(1 1 1)-oriented BiNdBr surface (space group P4/nmm, No. 129) by r2SCAN+rVV10 -> surface energy γ 0.39 J/m2